{"compound": "dimolybdenum carbide", "space_group": "Pbcn", "system": "Cr on the Mo site", "method": "RPBE on r2SCAN geometries", "remark": "not checked against measurements", "heat of solution of chromium (references: bulk Cr and bulk Mo) [eV]": 0.33}
{"compound": "tantalum nitride", "space_group": "P-6m2", "system": "Be on the N site, rich limits from the elemental reference phases or the onset of spontaneous vacancy formation, neglecting secondary compound phases", "method": "optB86b-vdW on r2SCAN geometries", "remark": "not checked against measurements; may not be converged with the cell's size", "solution energy of Be under Ta-rich conditions, relative to bulk Be [eV]": 3.67, "solution energy of Be under N-rich conditions, relative to bulk Be [eV]": 6.34}
{"compound": "an extra Rh atom in amorphous SiOₓ with x = 1.75", "system": "charge +2, Fermi level at mid-gap, mean over cells' lowest sites", "method": "r2SCAN+rVV10 on r2SCAN geometries", "remark": "not checked against measurements; the glass is a bond-switching model", "insertion energy relative to bulk Rh [eV]": 5.84, "solution energy with a gas-phase Rh atom as reference [eV]": 0.05}
{"compound": "hafnium carbide", "space_group": "Fm-3m", "system": "Sb on the Hf site, rich limits from the elemental reference phases or the onset of spontaneous vacancy formation, neglecting secondary compound phases", "method": "r2SCAN", "remark": "not checked against measurements", "solution energy of Sb under Hf-rich conditions, relative to bulk Sb [eV]": 6.07, "solution energy of Sb under C-rich conditions, relative to bulk Sb [eV]": 4.63}
{"compound": "IrSi", "space_group": "Pnma", "system": "Y on Ir's site, rich limits set by the pure elements or spontaneous vacancies, ignoring other compounds", "method": "RPBE on r2SCAN geometries", "remark": "not checked against measurements", "solution energy of Y under Ir-rich conditions, relative to bulk Y [eV]": 0.99, "solution energy of Y under Si-rich conditions, relative to bulk Y [eV]": -0.33}
{"compound": "niobium diboride", "space_group": "P6/mmm", "system": "Si interstitial", "method": "RPBE on r2SCAN geometries", "remark": "not checked against measurements; it pushes an atom of B off its site", "heat of solution of Si from bulk silicon [eV]": 7.44}
{"compound": "cobalt disilicide", "space_group": "Fm-3m", "system": "Nb interstitial", "method": "PBEsol on r2SCAN geometries", "remark": "not checked against measurements", "heat of solution of Nb from bulk niobium [eV]": 0.17}
{"compound": "Ir interstitial in a-MgAl2O4", "system": "charge state 0, averaged over the lowest-energy site in each cell", "method": "r2SCAN+rVV10 on r2SCAN geometries", "remark": "not checked against measurements; a learned potential made the glass", "insertion energy relative to bulk Ir [eV]": 4.52, "solution energy with a gas-phase Ir atom as reference [eV]": -3.06}